Simulation summary

## trigonal MnNiSeTe (P3m1)
PET-OMat-S (machine-learned potential) results
formation energy: -0.22 eV per atom